r2SCAN on HSE06 geometries gives the $\mathrm{Li_{Zn}}$-$\mathrm{Na_{Zn}}$ associate in wurtzite ZnO (charge -1, spin 1/2, about C1 symmetry, nucleus: Zn with 4 O at 1.94 to 2.01 Å, 2.01 Å from the atom with the most spin) (remark: the isotropic part lacks core polarization) an a$_{iso}$(⁶⁷Zn) of -18.4 MHz and an axial component (A∥ − A$_{iso}$)/2 of the ⁶⁷Zn hyperfine tensor of 2.75 MHz.

HSE06-D3(BJ)//r2SCAN+rVV10 gives the reaction Zr* + 4 F* + 4 HBr(g) → Zr vacancy + ZrBr4(g) + 4 HF(g) at a top Zr atom (originally bonded to 6 F) on amorphous ZrF4 (1.39 nm² cell) (remark: r2SCAN+rVV10 missed its lab check on which materials etch; one site of one small amorphous model) an overall reaction energy per atom removed of 3.14 eV.

RPBE ΔSCF on r2SCAN+rVV10 geometries predicts that a surface Mo atom (bonded to 10 Mo, and to Al of the adsorbate; level with the adsorbate-free surface's top heavy atom; one of 2 alike) beside reacted AlMeCl2 (split into CH3Al (on Mo) and 2 × Cl (on Mo)) on clean Mo(110) (coverage 0.89 × 10¹⁴ cm⁻²) (remark: its lab check passed, but had no case like this; other products may be lower) has a Mo 3d5/2 binding energy (referenced to the Fermi level, calibrated to one measured line) of 227.55 eV and a Mo 3d5/2 relative binding energy (substrate line set to zero) of -0.34 eV.

HSE06 predicts that an H interstitial near the HfO$_{2}$/GaN(0001) interface (z = 1.3 Å into the a-HfO$_{2}$ from interface 1, GaN Ga face (0001) against amorphous HfO$_{2}$, coordination 1 O (q = +1) and 2 Hf (q = -1)) (remark: one site in one model; the H stays a proton, with its electrons on the stack's own atoms) has a total spin moment in charge state 0 of 1 μB, a nearest-neighbour distance of the H atom (H–O), q = 0 of 1.006 angstrom, an IAO charge of the H atom, charge state 0 of 0.37 e and a Hirshfeld spin population of the most spin-polarized atom, Hf, charge state 0 of 0.35 μB.

HSE06-D3(BJ)//r2SCAN+rVV10 predicts that the etch step F2(g) → F (on a further Si) + F (on the site's neighbour Si and the site's own Si), with the surface's Si-Si (the named bond) parted (the first reaction of F2 near the Si-Si back bond of (*Si)2(*SiF)SiF; biaxially strained by -2%) on (2×1) Si(100) with one fluorine atom chemisorbed on each atom of the surface dimers (1.14 nm² surface cell) (remark: r2SCAN+rVV10 missed its lab check on barriers; another bond may react more easily; its electronic state is in doubt) has an activation barrier relative to the adsorbed reactants of 0.03 eV, a transition-state energy relative to the separated reactants of 0.04 eV, a backward activation energy E$_{a}$,b of 5.46 eV and an overall activation energy (maximum energy increase from any state to any subsequent state) of 0.04 eV.

HISS predicts that a substitutional H on an O site in amorphous indium hafnium oxide (In/Hf = 5/1) (remark: a learned potential made the glass; not checked against measurements; in r2SCAN it would probably ionise first at some sites) has a std. dev. over sites of the lowest single-hop barrier, H from metal to hydroxyl, charge +1 of 0.36 eV and a SD over sites of the lowest one-hop barrier, H moving among the metal atoms, q = +1 of 0.47 eV.

HSE06 predicts that N on O's site next to Sc on Hf's site in HfZrO4 (Pc) (polar orthorhombic phase, Hf and Zr in alternate (001) planes, charge +1, spin 1/2, on the O site with 2 Hf and 1 Zr at a mean 2.11 Å, about C1 symmetry, nucleus: Hf with 7 O at 2.08 to 2.29 Å, 3.1 Å from the atom with the most spin) has a N↑ − N↓ in the atom's Voronoi cell of 0.009 electrons, a PAW-sphere s spin population of the atom of 0.001 electrons, a local p-channel spin population (PAW-sphere projection) of 0.001 electrons and an integrated d spin density inside the atomic PAW sphere of 0.007 electrons.

r²SCAN predicts that a regular Si-O bond near the interface of orthorhombic Hf0.5Zr0.5O2(100) on amorphous SiO2 (0.6 Å into the amorphous SiO2 from interface 1, total charge 0, reaction: Si-O + HCl → Si-Cl + H-O) (remark: one path at one site in one model; not checked against measurements) has an initial-state energy on the reaction path, measured from the bare neutral site and isolated HCl of -0.23 eV, a saddle-point energy relative to the neutral site and HCl at infinite separation of 2.75 eV and an energy of the reaction-path end point relative to the neutral site and HCl at infinite separation of 0.74 eV.

r2SCAN+rVV10 predicts that the reaction N-H* + SiH2(NEt2)2 → N-SiH2(NEt2)* + HNEt2 (first ligand exchange) on α-cristobalite SiO$_{2}$(101) surface with 4.9 NH$_{2}$/nm² (1.63 nm² supercell) (remark: the surface is metastable, as it has a lower form) has a net change over the step in the simulation cell's out-of-plane dipole (positive outwards, initial surface to final surface, any gas-phase product removed) of -0.06 e Å.

harmonic transition-state theory on r2SCAN+rVV10//rev-vdW-DF2 gives the splitting of surface-bound HF into adsorbed fluorine and hydrogen atoms on Al/Ru-terminated RuAl(110) (remark: the same calculation in rev-vdW-DF2 missed its lab check on barriers; the slab's lower magnetic state isn't used) a log10 of the forward rate constant in s⁻¹ at 200 °C of 10.4, a log10 of the forward rate constant in s⁻¹ at 300 °C of 10.6, a log10 of the forward rate constant in s⁻¹ at 400 °C of 10.8, a log10(k$_{rev}$/s⁻¹) at 300 °C, per site at unit coverages of -0.7 and a log10 of the reactive sticking coefficient at 300 °C of -0.5.

r²SCAN gives Pd at the coincidence interface of Ru(0001) with β-Si3N4(0001) (one solute atom per 1.58 nm², matched at 25:3 surface cells, rotated by 30°, Si3N4 strained by 2.6% and 2.6%) (remark: this method missed its lab check; an idealized interface, with no sites tried inside the Si3N4; the fracture surfaces are metastable; includes a transfer of charge that parted faces wouldn't have) a Rice-Wang change in cleavage work per impurity atom (negative when embrittling), impurity left on the Si$_{3}$N$_{4}$ side of the cleaved interface of 0.53 eV and a solute-induced change in the work of separation per unit area, with the solute left on the Si$_{3}$N$_{4}$ fracture surface of 0.05 J m-2.

rev-vdW-DF2 gives adsorbed N$_{2}$H$_{4}$ on the rhodium (111) surface already bearing 1.9 methylcyclopentadienyl groups per square nanometer (surface cell area 1.57 nm²) a shortest N-Rh distance (adsorbate N, surface Rh) of 2.12 angstrom, a N–H bond length in the adsorbate of 1.03 angstrom and a nitrogen–nitrogen bond length in the adsorbate of 1.46 angstrom.

r²SCAN predicts that F-43m InAs containing 5.6×10²⁰ cm⁻³ of Hf_In defects (3.12% of In sites) (periodically arranged neutral impurities, cell dimensions from r2SCAN+rVV10 for the undoped crystal, no spin-orbit interaction) (remark: the same calculation in HSE06 missed its lab check; the sampled k-points may miss some valleys; dopant states pin the Fermi level, so the carrier count is an estimate) has an E$_{F}$ − E$_{V}$ of 1.449 eV, a doping-induced increase in optical bandgap of 1.409 eV, an electron Drude effective mass of 0.294 m_0 and an unscreened Drude plasma energy of 1.26 eV.

harmonic transition-state theory on RPBE//rev-vdW-DF2 predicts that the elementary step Si$_{3}$H$_{8}$(ads) → SiH$_{3}$SiH$_{2}$SiH$_{2}$(ads) + H(ads) on NiSi(111) terminated by both Ni and Si, at a 1-dimethylamino-2-propoxide precoverage of 1.9 nm⁻² (1.54 nm² cell, dmap: 1-dimethylamino-2-propoxide) (remark: the layer rearranges into a lower form than its reference; the layer has a lower arrangement that the search missed; getting through the layer probably has a higher barrier; no saddle, as the path falls straight to the products) has a log10(k$_{rev}$/s⁻¹) at 300 °C, per site at unit coverages of -3.0.

r²SCAN predicts that bulk InAs (F-43m) in which Sn substitutes for 6.25% of the As (N_Sn = 1.1×10²¹ cm⁻³) (periodically arranged neutral impurities, cell dimensions from r2SCAN+rVV10 for the undoped crystal, no spin-orbit interaction) (remark: the same calculation in HSE06 missed its lab check) has a doping-induced increase in optical bandgap of 0.401 eV.

GGA-PBEsol predicts that the band of the torsion of NH2 bonded to Si (mixed with the wag of NH2 bonded to Si; one mode per cell) at the reacting site after the step N-H* + HfCl4 → N-HfCl3* + HCl on amorphous Si$_{3}$N$_{4}$ at surface coverages of 4.3 nm⁻² for NH$_{2}$ and 4.3 nm⁻² for NH (cell area 1.2 nm²) (remark: such values missed their lab check in r2SCAN+rVV10; one small patch, and a learned potential made the glass; the product may have lower forms; less sure, as it couples to atoms that were held) has a harmonic frequency of 712 cm^-1.